Mg<sub>4</sub>Al<sub>6</sub>O<sub>13</sub> (I-43m)
functional: r2SCAN meta-GGA
modulus of rigidity (G): 50 GPa
Young's modulus E: 132 GPa

zirconium molybdate (ZrMo<sub>2</sub>O<sub>8</sub>) (C2), (001)-oriented surface
functional: r²SCAN+rVV10
ionisation energy I at the semilocal level: 8.74 eV
E<sub>vac</sub> − E<sub>CBM</sub> (semilocal DFT): 6.94 eV